Computed values

Q: What does PBE give for Li8TiGeO8 in Amm2 (remark: doubtful)?
A: The direction-averaged hole mass mh (harmonic mean) is 2.402 m₀.

Q: What does PBEsol give for PbCdSn2S4 in C2/m (-1.5% biaxial strain in the (100) plane) (remark: doubtful: the gap is so narrow that the bands may be inverted)?
A: The direction-averaged hole mass mh (harmonic mean) is 0.263 m₀.

Q: What does r2SCAN give for Ge2SeTe in Cm (-1% biaxial strain in the (010) plane)?
A: The direction-averaged hole mass mh (harmonic mean) is 0.200 m₀, the strain energy per atom is 1.344 meV/atom and the average in-plane stress (tensile positive) is -0.752 GPa.

Task: estimate the AM05 result for InAlO3 in R3c (+1.6% (0001) biaxial strain, out-of-plane dimension fixed) (remark: doubtful).
Answer: direction-averaged hole mass mh (harmonic mean) 3.522 m₀

Task: estimate the PW91 result for SiMoN2F4 in Amm2 (remark: doubtful).
Answer: direction-averaged hole mass mh (harmonic mean) 1.626 m₀

Q: What does LDA give for platinum diphosphide in Pa-3 (in the PtAs2 lattice)?
A: The direction-averaged hole mass mh (harmonic mean) is 0.207 m₀.

Q: What does PBEsol give for hafnium silicate in I4_1md?
A: The direction-averaged hole mass mh (harmonic mean) is 1.709 m₀.

Task: estimate the PBE+D3(BJ) result for CuAuK6O2 in P-6m2 (remark: doubtful).
Answer: direction-averaged hole mass mh (harmonic mean) 3.312 m₀

Task: estimate the PBEsol result for low-temperature Ti3Na2Cl8.
Answer: direction-averaged hole mass mh (harmonic mean) 4.328 m₀

Q: What does PBE give for Mg2GaAl3O8 in C2/m (-2.4% biaxial strain in the (100) plane) (remark: doubtful)?
A: The direction-averaged hole mass mh (harmonic mean) is 1.642 m₀.

Q: What does PBE give for SnSiGe2O8 in C2/c?
A: The direction-averaged hole mass mh (harmonic mean) is 1.405 m₀ and the total energy with respect to the P-1-ordered phase is 0.084 meV/atom.

Q: What does mBJ give for CdCl2-type cobalt chloride (remark: doubtful)?
A: The direction-averaged hole mass mh (harmonic mean) is 1.843 m₀.